Calculated properties

Within DFT (PBEsol), an interstitial Ta atom in 4H-SiC (in the lowest-energy configuration along its migration path) (remark: a rival form or path lies close; the supercell may bias an open shell's anisotropy; not checked against measurements) is found to have an algebraically smallest eigenvalue of Pij, the elastic dipole tensor, in the 0 charge state (positive if the crystal expands) of 21.6 eV, a middle principal value of the elastic dipole tensor Pij at q = 0 (positive = expands the crystal) of 25.7 eV and a highest principal component of the elastic dipole tensor, P_max (charge state 0, positive for expansion of the host) of 28.7 eV.
Within HSE06 hybrid DFT, an interstitial B atom in diamond cubic Si (in the lowest-energy configuration along its migration path) (remark: the same calculation in r2SCAN missed its lab check) is found to have a lowest principal value of the force dipole tensor at defect charge q = -1, Fermi level at the top of the valence band (positive when it dilates the crystal) of -6.9 eV, a second-largest principal value of the elastic dipole tensor Pij at q = -1 with the Fermi level at the valence band edge (positive sign for expansion) of -6.6 eV and a largest principal value of the elastic dipole tensor in charge state -1 with the Fermi level at the VBM (positive for lattice expansion) of 15.5 eV.
Within r2SCAN meta-GGA, an interstitial H atom adjacent to a W atom occupying a Hf lattice site in m-HfO₂ (lowest-energy structure taken separately for each charge) (remark: the supercell may bias an open shell's anisotropy; not checked against measurements) is found to have an algebraically smallest eigenvalue of Pij, the elastic dipole tensor, in the 0 charge state (positive if the crystal expands) of -4.6 eV, a middle principal value of the elastic dipole tensor Pij at q = 0 (positive = expands the crystal) of -2.1 eV and a highest principal component of the elastic dipole tensor, P_max (charge state 0, positive for expansion of the host) of -0.2 eV.
The Si self-interstitial in alpha-quartz SiO₂ (lowest-energy structure taken separately for each charge) was studied in r2SCAN meta-GGA (remark: a doubtful state; depends on the cell's size; not checked against measurements), where its lowest principal value of the force dipole tensor at defect charge q = +4, Fermi level at the top of the valence band (positive when it dilates the crystal) equals -3.5 eV, its second-largest principal value of the elastic dipole tensor Pij at q = +4 with the Fermi level at the valence band edge (positive sign for expansion) equals 1.4 eV and its largest principal value of the elastic dipole tensor in charge state +4 with the Fermi level at the VBM (positive for lattice expansion) equals 5.1 eV.
Within HSE06 hybrid DFT, an Ir atom occupying an Al lattice site in sapphire (Al₂O₃) (lowest-energy structure taken separately for each charge) (remark: the supercell may bias an open shell's anisotropy; not checked against measurements) is found to have a lowest principal value of the force dipole tensor at defect charge q = +1, Fermi level at the top of the valence band (positive when it dilates the crystal) of 8.0 eV, a second-largest principal value of the elastic dipole tensor Pij at q = +1 with the Fermi level at the valence band edge (positive sign for expansion) of 8.0 eV and a largest principal value of the elastic dipole tensor in charge state +1 with the Fermi level at the VBM (positive for lattice expansion) of 15.4 eV.
Li on Al's site next to Ti on Al's site in wurtzite AlN (P63mc) (in its lowest form at each charge) was studied in r2SCAN meta-GGA (remark: not checked against measurements), where its lowest principal value of the force dipole tensor at defect charge q = -2, Fermi level at the top of the valence band (positive when it dilates the crystal) equals -8.1 eV, its second-largest principal value of the elastic dipole tensor Pij at q = -2 with the Fermi level at the valence band edge (positive sign for expansion) equals 21.0 eV and its largest principal value of the elastic dipole tensor in charge state -2 with the Fermi level at the VBM (positive for lattice expansion) equals 21.3 eV.